Calculated properties

Compound	Symmetry	Functional	Remark	Result
pyrochlore Lu2Sn2O7	-	r2SCAN	-	calculated minimum vertical gap between the valence and conduction bands 3.47 eV
Sr2Mn(PO4)(P2O7)	P21/c, no. 14	r²SCAN+U	the magnetic order is undecided	magnetic moment per atom 0.2 μ_B/atom
Ag2MnSiSe4	Pc, no. 7	r2SCAN	-	E_form -0.5 eV atom⁻¹
GeO	P212121, no. 19	r2SCAN	-	ρ_calc 4.77 g/cm^3; E_compound − E_competing phases 190 meV/atom; energy of cohesion 4.53 eV atom⁻¹